According to r2SCAN meta-GGA, substitutional Ag on Si sites at the Σ11 (113)[1-10] STGB in fluorite CoSi2 (1.07 solute atoms per nm²) (remark: not checked against measurements) has an energy of segregation from the same kind of site in bulk CoSi2 to the most stable site (negative if bound) of -1.53 eV.